Crystal, Space group, System, Functional, Remark, Result
LiNbO3-type zinc tin trioxide, "R3c, #161", -, PBEsol+D3, -, atomic volume 11.3 Å³/atom
BiSnCuSe₃, "P2₁/m, #11", "(001) face, 8.8 Å film", HSE, -, calculated energy gap 1.11 eV
Y₈As₃Te₄Se, "R3̄m, #166", "Lu-on-Y substitution (next to 3 As and 3 Te), 1 in 16", r2SCAN+SOC, -, mean density of states in a window of roughly ±0.4 eV centred on EF 0.378 states/eV per atom
NbV4Mn5, P4/mmm, "(101) surface, 11.3 Å film", SevenNet-l3i5 (machine-learned potential), -, γ_surf 2.82 J/m^2
SnTeO₅, "C2/c, #15", -, MACE-MPA-0 (machine-learned potential), -, incompressibility 42 GPa
Ti2VS3, P6322, -, vdW-DF2, -, atomic volume 15.8 Å³/atom
Ni₂Mn₃, "P4/mmm, #123", "(101) face, 10.8 Å film", HSE, -, calculated energy gap 0.00 eV
Ag₃Pd, "P6₃/mmc, #194", "Pt-on-Ag substitution, 1 in 18", HSE, -, mean density of states in a window of roughly ±0.4 eV centred on EF 0.248 states/eV per atom
Fe4Rh5Zn, P4/mmm, -, HISS, -, calculated energy gap 0.00 eV
In₅Ti₂, "P4/mbm, #127", "Hg-on-In substitution (site 1 of 2), 1 in 20", LDA, -, mean density of states in a window of roughly ±0.4 eV centred on EF 0.715 states/eV per atom
ordered YAl₀.₇₅Ga₀.₂₅O₃, "P1̄, #2", -, GGA-PBEsol, -, directional harmonic mean hole mass ⟨1/mh*⟩⁻¹ 1.103 m0; alloy formation enthalpy from the Pnma parent compounds YGaO₃ and YAlO₃ 4.578 meV per atom
VMo₃S₄Te₄, "Pm, #6", "Cl-on-Te substitution (site 3 of 4), 1 in 8", r2SCAN+D3(BJ), -, energy of substitution -0.38 eV
Au₇Pd₂, "P3̄1m, #162", "In-on-Au substitution (next to 6 Au and 6 Pd), 1 in 21", HSE, doubtful, energy of substitution -1.49 eV
sodium bisulfide (NaHS), "R3m, #160", "Te-on-S substitution, 1 in 12", GGA-PBEsol, -, energy of substitution 1.25 eV
InZnMg, "P6̄m2, #187", "(112̄0) face, 11.6 Å film", LDA, -, mean density of states in a window of roughly ±0.2 eV centred on EF 0.396 states/eV per atom
Mg8Si3GeO16, Pm, -, r²SCAN, -, heat of formation -2.99 eV/atom
NaFr₂AsBr₆, "Fm3̄m, #225", "(110) face, 15.6 Å film", HSE, -, calculated smallest valence-to-conduction band gap at the same k-point 3.486 eV
ZnNi₂Sc, "P4/mmm, #123", "neutral Ni monovacancy, 32-atom cell", r²SCAN, -, mean radial shift ⟨Δr⟩ of the defect's first neighbours (negative if inward) -0.030 Å; displacement d_max of the most displaced host atom 0.057 Å
ZrNa₂Ge₂SO₆, "P1̄, #2", middle pair, DSH, -, calculated max. energy gap near EF 6.021 eV; calculated occupied-unoccupied gap 6.021 eV
ordered CaMg₁.₅Zn₀.₅, "P6₃/mmc, #194", "neutral interstitial N, 36-atom cell", r2SCAN+D4, -, mean density of states in a window of roughly ±0.4 eV centred on EF 0.530 states/eV per atom
wurtzite zinc(II) sulfide, -, "Cr-on-Zn substitution, 12.5% Cr", HSE, -, calculated occupied-unoccupied gap 1.613 eV; cell spin magnetic moment 4 Bohr magnetons; largest on-site spin moment 3.469 Bohr magnetons
GaInZnMg₆, "P6̄2c, #190", -, SevenNet-0 (machine-learned potential), -, atomic volume 21.1 Å³/atom
AgPd₂S₃, "P3̄m1, #164", "neutral Pd monovacancy (6-fold site), 36-atom cell, from the pure elements", LDA, doubtful: it includes the strain energy of another functional's geometry, ΔEf 2.74 eV
ordered Hg₀.₅Zn₀.₅Te, "I4̄2d, #122", "(110) face, 13.4 Å film", MS-B86bl, doubtful: it includes the strain energy of another functional's geometry, γ_surf 0.13 J/m^2
Sn₂In₄Ag₂Au₃Cu, "Fmm2, #42", -, HSE, -, mean density of states in a window of roughly ±0.4 eV centred on EF 0.307 states/eV per atom; alloy formation enthalpy from the P4̄m2 parent compounds Au₂AgIn₂Sn and Cu₂AgIn₂Sn 0.902 meV per atom
alpha′-Ag3In, Pm-3m, "(111) surface, 9.6 Å film", sX-LDA, -, calculated energy gap 0.00 eV
Ca2Cu3ZnGe4, P-4m2, "neutral Ca vacancy, 30-atom cell", r2SCAN+D3(BJ), -, mean density of states in a window of roughly ±0.4 eV centred on EF 0.337 states/eV per atom
CoZr₂Si₂, "C2/m, #12", "(010) face, 7.7 Å film", HSE12s, doubtful: it includes the strain energy of another functional's geometry, γ_surf 2.68 J/m^2
OsRb₂F₆, "Fm3̄m, #225", "(111) face, 14.9 Å film", GGA-PBEsol, -, γ_surf 0.08 J/m^2
Cu₃SbSe₄, "I4̄2m, #121", "Na-on-Cu substitution (site 2 of 2), 1 in 12", r²SCAN, -, unit-cell parameter a 5.692 Å; unit-cell edge length c 11.47 Å; average bond length at the dopant site (4 nearest neighbors) 2.705 Å; relative change in mean atomic volume 2.560 %
AuSrP, "I4₁md, #109", "(100) face, 4.3 Å film", MACE-MPA-0 (machine-learned potential), -, γ_surf 0.73 J/m^2
Ta5VSn2, P-4m2, "In substituting for Sn, 1 in 8", MS1, doubtful: it includes the strain energy of another functional's geometry, energy of substitution 0.82 eV